DFT results

At the r2SCAN+rVV10 level, a surface Ni atom (bonded to 4 Si, and to C and Zn of the adsorbate; 0.3 Å above the adsorbate-free surface's top heavy atom) beside intact adsorbed ZnMe2 on clean (010) face of orthorhombic NiSi (Pnma, shortest axis b) (at a coverage of 0.89/nm²) (remark: the thin slab distorts; the surface is metastable, as it has a lower form; at best metastable, as a reacted form is lower) shows a shortest bond length Ni-Si of 2.29 Å, a longest bond length Ni-Si of 2.41 Å, a bond length Ni-C (to the adsorbate) of 2.23 Å and a bond length Ni-Zn (to the adsorbate) of 2.51 Å.